{"compound": "a-Al2O3 (7.2 F/nm²)", "system": "surface Al atom (bonded to F and 3 O; 1.6 Å below the adsorbate-free surface's top heavy atom) beside intact adsorbed H2S, at a coverage of 0.90/nm²", "method": "r2SCAN on r2SCAN+rVV10 geometries", "remark": "one small patch, and a learned potential made the glass; the surface is metastable, as it has a lower form; a bond of the surface opens", "Bader atomic charge q(Al) in the electronic ground state [e]": 2.49, "QTAIM charge of Al in the presence of the core hole, including the hole's charge [e]": 2.96}